DFT results

- 1T-vanadium diselenide, ε_biax = +1.6% in the (0001) plane: r2SCAN+D3(BJ)+SOC average DOS within approximately ±0.2 eV of the Fermi level 0.549 states/eV per atom, largest local magnetic moment (spin contribution) 1.354 Bohr magnetons, maximum absolute site-resolved orbital moment m_orb 0.026 Bohr magnetons